DFT results

## Gd3Si5/4H-SiC (000-1) Schottky junction
r2SCAN with HSE06 band edges results
remark: this method failed its lab check; 4f levels left out
Schottky barrier height for electrons: 2.32 eV
Schottky barrier height for holes: 0.82 eV